orthorhombic TiTaZn₄ [Pmmm] was studied in r²SCAN, where its magnetic moment equals 0.00 μB/atom.
hexagonal La₂Ru₁₂Si₇ [P6̄] was studied in r²SCAN, where its magnetic moment equals 0.00 μB/atom.
Within r2SCAN+U, monoclinic Pu₂BrCl₅ [Pm] is found to have a magnetic moment of 1.25 μB/atom.
Y4AgIn3 [P4/mmm] was studied in r²SCAN, where its magnetic moment equals 0.00 μB/atom.
monoclinic Sr₃Rh₂PaO₉ [C2/m] was studied in r²SCAN, where its magnetic moment equals 0.00 μB/atom.
rhombohedral Ni₄Zn [R3̄m] was studied in r²SCAN, where its magnetic moment equals 0.00 μB/atom.
Within r²SCAN, CoTe [R3m] is found to have a magnetic moment of 0.00 μB/atom.
monoclinic Rb₂BiCo₃F₁₂ [C2/m] was studied in r2SCAN+U, where its magnetic moment equals 0.11 μB/atom.
cubic ScCrNi₄ [F4̄3m] was studied in r²SCAN, where its magnetic moment equals 0.95 μB/atom.
Within r2SCAN+rVV10, monoclinic Cs₂Cu₂AuI₆ [C2/m] is found to have a magnetic moment of 0.00 μB/atom.
Within r²SCAN, tetragonal Ta₅VSn₂ [P4̄m2] is found to have a magnetic moment of 0.00 μB/atom.
monoclinic CrF₂ (chromium(II) fluoride) [P2₁/c] was studied in r2SCAN+U, where its magnetic moment equals 1.33 μB/atom.
triclinic Mn₂SnV₃(PO₄)₆ [P1] was studied in r2SCAN+U, where its magnetic moment equals 0.00 μB/atom.
Within r2SCAN+U, trigonal KPuMo₂O₈ [P3̄m1] is found to have a magnetic moment of 0.42 μB/atom.
cubic TiTcCoSn [F4̄3m] was studied in r²SCAN, where its magnetic moment equals 0.00 μB/atom.
Within r2SCAN+U+rVV10, CsTl2CrCl6 [P21/c] is found to have a magnetic moment of 0.30 μB/atom.
tetragonal Sc₂Ru₅Si₃ [P4/mbm] was studied in r²SCAN, where its magnetic moment equals 0.00 μB/atom.
Sc9GaAl2 [P4/mmm] was studied in r²SCAN, where its magnetic moment equals 0.45 μB/atom.
L10 NiCu [P4/mmm] was studied in r²SCAN, where its magnetic moment equals 0.18 μB/atom.
orthorhombic NbCrP [Pnma] was studied in r²SCAN, where its magnetic moment equals 0.62 μB/atom.
triclinic C₁₀H₁₂Br₈MnN₆ [P1̄] was studied in r2SCAN+rVV10, where its magnetic moment equals 0.00 μB/atom.
Within r²SCAN, hexagonal NaCe₃GeS₇ [P6₃] is found to have a magnetic moment of 0.25 μB/atom.
Within r2SCAN+U, orthorhombic V₃W₂O₁₂ [Pbcn] is found to have a magnetic moment of 0.18 μB/atom.
monoclinic Sr₆Gd₂Al₄O₁₅ [C2] was studied in r²SCAN, where its magnetic moment equals 0.52 μB/atom.